First-principles data

According to r2SCAN with the gap of G0W0 from r2SCAN, with independent particles, ilmenite CdTiO3 (R-3) (gap: G0W0, wavelength: 633, pitch: 285, height: 316) has a film's refractive index n at 633 nm of 2.21 and a film's extinction coefficient k at 633 nm of 0.00.